DFT results

According to HSE, H at an interstitial site (H$_\text{i}$) in α-As$_{2}$Te$_{3}$ has a trap level E$_{t}$ − E$_{v}$ (-/+) of 0.40 eV and a trap depth E$_{c}$ − E$_{t}$ (-/+) of 0.34 eV.

According to r²SCAN, a (20-1)-oriented surface of monoclinic Bi$_{2}$O$_{6}$W (C2/m) (terminated by O over O and Bi, from the bulk band edges) has a conduction band minimum below the vacuum level of 4.54 eV.

At the r2SCAN+rVV10 level, tetragonal F$_{4}$Sn (I4/mmm) shows a shortest Sn–F bond length of 1.89 angstrom.

At the HSE level, a (11-1)-oriented surface of monoclinic B$_{4}$LaO$_{12}$Sc$_{3}$ (C2/c) (terminated by 3 O over ScO, from the bulk band edges) shows a conduction band minimum below the vacuum level of 1.33 eV.